r2SCAN on HSE06 geometries run on wurtzite aluminium nitride, B–H complex (B_Al–H_i), charge 0, spin 1/2, about Cs symmetry, nucleus: Al with 4 N at 1.87 to 1.93 Å, 3.1 Å from the atom with the most spin, mean of 2 alike (remark: this charge is never the stable one; the isotropic part lacks core polarization) finished: ²⁷Al Fermi contact coupling A_iso = 14.6 MHz, ²⁷Al dipolar hyperfine coupling b (A_∥ = a_iso + 2b) = 1.15 MHz
PBEsol on HSE06 geometries run on sapphire (aluminium oxide), Cl–La complex (Cl_O–La_Al), charge 0, spin 1/2, about C1 symmetry, nucleus: Al with 6 O at 1.80 to 2.03 Å, 4.9 Å from the atom with the most spin (remark: this charge is never the stable one; the isotropic part lacks core polarization) finished: ²⁷Al Fermi contact coupling A_iso = 58.0 MHz, ²⁷Al dipolar hyperfine coupling b (A_∥ = a_iso + 2b) = 0.82 MHz